When a neutral Se vacancy (V_Se) in ordered Mg0.5Cd0.5Se0.5Te0.5 (Cc, #9) (32-atom cell, from the pure elements) is calculated with r²SCAN, the energy of formation is 3.60 eV.